First-principles data

Formula & System & Method & Result \\
\hline
gaseous La(vinyl)3 & name: trivinyllanthanum & ωB97M-V//ωB97X-D3(BJ) & change in the cation's energy on relaxing from the neutral's geometry (the cation is rearranged) -3.93 eV; change in the anion's energy on relaxing from the neutral's geometry -0.11 eV \\
gaseous Mg(EtCp)(OH) & name: (ethylcyclopentadienyl)(hydroxo)magnesium & ωB97M-V//ωB97X-D3(BJ) & change in the cation's energy on relaxing from the neutral's geometry -0.35 eV \\
gaseous SeH(OSiMe3) & name: hydrido(trimethylsiloxo)selenium & ωB97M-V//ωB97X-D3(BJ) & change in the cation's energy on relaxing from the neutral's geometry -0.61 eV \\